| compound | system | method | remark | ground-state QTAIM charge of F [e] | Bader charge on F in the core-hole state, including the charge of the hole [e] | increase in the adsorbate's Bader electron population with the core hole (an overestimate of the charge transfer) |
|---|---|---|---|---|---|---|
| bare amorphous InGaZnO4 | F atom (bonded to W, and to Zn of the surface) of intact adsorbed WF6, coverage 0.86 per nm² | r²SCAN on r²SCAN+rVV10 geometries | one small patch, and a learned potential made the glass; partly dissociated, with a bond stretched by over 18%; a bond of the surface opens | -0.73 | -0.05 | 0.16 |